Calculated properties

binary-encounter-Bethe (BEB) theory on Hartree-Fock orbitals with an ωB97M-V threshold predicts that gaseous Ta(SH)5 (name: pentakis(sulfanyl)tantalum) (remark: not checked against measurements; Hartree-Fock's electronic state may differ from DFT's) has an electron-impact TICS at 70 eV of 23.0 Å², an electron-impact TICS at 100 eV of 21.7 Å², an electron-impact TICS at 200 eV of 16.4 Å², an electron-impact TICS at 500 eV of 9.25 Å² and an electron-impact TICS at 1000 eV of 5.52 Å².